Compound & Symmetry & Case & Method & Remark & Result \\
\hline
In1 Mo4 S8 & F-43m, No. 216 & - & MACE-MPA-0 (machine-learned potential) & - & energy of formation -0.73 eV per atom \\
C1 N4 Ti5 & Immm, No. 71 & uniaxial ε_[001] = -2.4%, ε$_⊥$ = 0 & GFN1-xTB (tight binding) & - & energy relative to the unstrained cell 6.132 meV/atom; uniaxial stress, positive in tension -9.989 GPa \\
Al1 As3 Ga1 In3 N2 & Cm, No. 8 & - & DFT-PBE & - & energy of formation -0.14 eV per atom \\
gamma-CuBr & F-43m, No. 216 & (001) biaxial strain, ε = +1% & PET-OMAD-S (machine-learned potential) & - & energy relative to the unstrained cell 0.371 meV/atom; mean in-plane stress, positive in tension 0.267 GPa \\
Hf1 O8 Ti2 Zr1 & C222, No. 21 & (100) in-plane biaxial strain of +2%, no out-of-plane cell relaxation & DFT-PBE & doubtful & hole mass (harmonic mean over directions) 3.150 m_e \\
C7 Pb1 Si6 & R3m, No. 160 & - & B3LYP & - & calculated smallest direct gap 2.041 eV \\
Mn1 O3 Sr1 & P6$_3$/mmc, No. 194 & FM ordering & DFT (r2SCAN) & - & net moment 0.60 μB per atom \\
C3 Hf2 W1 & I4/mmm, No. 139 & - & WC & - & density of states within about 0.2 eV of the Fermi level 0.348 states/eV per atom \\
In2GaAl3N6 & P31m & P31m order with 33% unlike pairs & DFT (r2SCAN) & doubtful: it includes the strain energy of another functional's geometry & energy relative to the P31m order with 67% unlike pairs 13.49 meV/atom \\
cubic double perovskite CoPb$_2$TeO$_6$ & - & - & DFT-PBE & not the ground state & energy of formation -0.97 eV per atom \\
Ga2 In1 P2 Sb1 & Imm2, No. 44 & - & DFT-PBEsol & - & energy of formation -0.20 eV per atom \\
wurtzite GeC & P6$_3$mc, No. 186 & starting prototype: wurtzite & PET-MAD-S 1.6 (machine-learned potential) & - & energy relative to the R3m structure 14.01 meV/atom \\